DFT results

| Compound | Symmetry | Method | Lowest zone-center optical phonon frequency (negative if imaginary) [1/cm] |
|---|---|---|---|
| MoRu | P4/mmm, no. 123 | MACE-MPA-0 (machine-learned potential) | 100.8 |